Simulation summary

r2SCAN+rVV10 predicts that Na3CmCl6 in R3 has an energy above hull of 31 meV/atom, a cohesive energy of 3.85 eV/atom, a density of 3.38 g/cm³, a net moment of 7 μB per formula unit and a formation energy with spin-orbit coupling of -2.301 eV/atom.